CaY2ZrAs4 [P2/m] / r2SCAN / shear modulus: 54.9 GPa / Young's modulus: 134 GPa / Poisson ratio: 0.22 / density: 5.33 g/cm³ / hydrostatic bulk modulus: 81.1 GPa / universal anisotropy index: 0.56
BaMgVF7 [P21/c] / r2SCAN+U / shear modulus: 33.0 GPa / Young's modulus: 84.1 GPa / Poisson ratio: 0.28 / density: 4.39 g/cm³ / hydrostatic bulk modulus: 62.0 GPa / universal anisotropy index: 0.49
Hf2Rh3Pt3 [Pmmm] / r2SCAN / shear modulus: 130 GPa / Young's modulus: 332 GPa / Poisson ratio: 0.28 / density: 16.8 g/cm³ / hydrostatic bulk modulus: 249 GPa / universal anisotropy index: 0.26
Sr3PtCu [P21/m] / r2SCAN / shear modulus: 14.0 GPa / Young's modulus: 35.6 GPa / Poisson ratio: 0.27 / density: 5.28 g/cm³ / hydrostatic bulk modulus: 25.6 GPa / universal anisotropy index: 1.2
Bi2ZnS4 [Fd-3m] / r2SCAN+rVV10 / shear modulus: 23.8 GPa / Young's modulus: 64.1 GPa / Poisson ratio: 0.35 / density: 5.88 g/cm³ / hydrostatic bulk modulus: 69.9 GPa / universal anisotropy index: 0.06
La4Mg3Rh2 [P2/m] / r2SCAN / shear modulus: 20.0 GPa / Young's modulus: 51.6 GPa / Poisson ratio: 0.29 / density: 5.51 g/cm³ / hydrostatic bulk modulus: 40.7 GPa / universal anisotropy index: 0.46
La2MgAl [Fm-3m] / r2SCAN / shear modulus: 26.1 GPa / Young's modulus: 64.8 GPa / Poisson ratio: 0.24 / density: 4.67 g/cm³ / hydrostatic bulk modulus: 41.8 GPa / universal anisotropy index: 1.9
GdMgPd [P-62m] / r2SCAN / shear modulus: 22.3 GPa / Young's modulus: 60.9 GPa / Poisson ratio: 0.36 / density: 7.24 g/cm³ / hydrostatic bulk modulus: 73.4 GPa / universal anisotropy index: 0.71
BaMg3Pd [Pm-3m] / r2SCAN / shear modulus: 19.8 GPa / Young's modulus: 50.8 GPa / Poisson ratio: 0.28 / density: 3.81 g/cm³ / hydrostatic bulk modulus: 38.8 GPa / universal anisotropy index: 0.74
HgZnSe2 [Pna21] / r2SCAN+rVV10 / shear modulus: 19.6 GPa / Young's modulus: 53.1 GPa / Poisson ratio: 0.35 / density: 6.92 g/cm³ / hydrostatic bulk modulus: 59.9 GPa / universal anisotropy index: 0.30
Ba3SrPd8 [R3m] / r2SCAN / shear modulus: 28.5 GPa / Young's modulus: 76.7 GPa / Poisson ratio: 0.35 / density: 8.84 g/cm³ / hydrostatic bulk modulus: 83.2 GPa / universal anisotropy index: 0.44
Sr5Si2Sb [I4/mcm] / r2SCAN / shear modulus: 26.8 GPa / Young's modulus: 64.2 GPa / Poisson ratio: 0.20 / density: 3.83 g/cm³ / hydrostatic bulk modulus: 35.1 GPa / universal anisotropy index: 0.17
Hf4AlSnC2 [P-6m2] / r2SCAN / shear modulus: 107 GPa / Young's modulus: 258 GPa / Poisson ratio: 0.21 / density: 10.8 g/cm³ / hydrostatic bulk modulus: 147 GPa / universal anisotropy index: 0.01
ScCuAgZn [F-43m] / r2SCAN / shear modulus: 22.9 GPa / Young's modulus: 64.0 GPa / Poisson ratio: 0.40 / density: 7.32 g/cm³ / hydrostatic bulk modulus: 104 GPa / universal anisotropy index: 1.3
BaMg2AgSi [I4mm] / r2SCAN / shear modulus: 27.1 GPa / Young's modulus: 68.1 GPa / Poisson ratio: 0.26 / density: 4.23 g/cm³ / hydrostatic bulk modulus: 46.5 GPa / universal anisotropy index: 0.26
CaPd2PtB [P4mm] / r2SCAN / shear modulus: 34.5 GPa / Young's modulus: 95.8 GPa / Poisson ratio: 0.39 / density: 9.73 g/cm³ / hydrostatic bulk modulus: 143 GPa / universal anisotropy index: 1.5
BaYCuS3 [Cmcm] / r2SCAN / shear modulus: 30.9 GPa / Young's modulus: 78.9 GPa / Poisson ratio: 0.27 / density: 4.61 g/cm³ / hydrostatic bulk modulus: 58.0 GPa / universal anisotropy index: 1.4
La2CuGaSe5 [Cmc21] / r2SCAN+rVV10 / shear modulus: 30.8 GPa / Young's modulus: 78.2 GPa / Poisson ratio: 0.27 / density: 6.11 g/cm³ / hydrostatic bulk modulus: 55.0 GPa / universal anisotropy index: 0.24
TiMnCo2Pt2Al2 [P-4m2] / r2SCAN / shear modulus: 90.2 GPa / Young's modulus: 232 GPa / Poisson ratio: 0.29 / density: 10.1 g/cm³ / hydrostatic bulk modulus: 181 GPa / universal anisotropy index: 0.73
CaMnTi8(PO4)12 [R-3] / r2SCAN+U / shear modulus: 54.6 GPa / Young's modulus: 136 GPa / Poisson ratio: 0.24 / density: 2.99 g/cm³ / hydrostatic bulk modulus: 87.7 GPa / universal anisotropy index: 0.51
Cr2Co3Ir3 [Pm] / r2SCAN / shear modulus: 122 GPa / Young's modulus: 307 GPa / Poisson ratio: 0.26 / density: 14 g/cm³ / hydrostatic bulk modulus: 213 GPa / universal anisotropy index: 0.17
Ca2PdCuAl4 [Amm2] / r2SCAN / shear modulus: 43.5 GPa / Young's modulus: 105 GPa / Poisson ratio: 0.21 / density: 3.80 g/cm³ / hydrostatic bulk modulus: 56.1 GPa / universal anisotropy index: 0.71
Nb2VB4 [Immm] / r2SCAN / shear modulus: 211 GPa / Young's modulus: 505 GPa / Poisson ratio: 0.20 / density: 6.71 g/cm³ / hydrostatic bulk modulus: 277 GPa / universal anisotropy index: 0.07
LaCuGa2Al4 [P4/mmm] / r2SCAN / shear modulus: 56.8 GPa / Young's modulus: 140 GPa / Poisson ratio: 0.23 / density: 5.05 g/cm³ / hydrostatic bulk modulus: 87.2 GPa / universal anisotropy index: 0.26